Computed values

Crystal & System & Functional & Remark & Mean Bader charge of Zr [e] \\
\hline
polar orthorhombic (Pca21) ZrO2 with Al on 12.5% of the cation sites and compensating vacancies on 3.12% of the O sites, with the dopants filling adjacent cation planes in turn, normal to the polar phase's a axis & stress-free, Zr28Al4O62 cell & r2SCAN+rVV10 & the polar phase is strongly distorted & 2.69 \\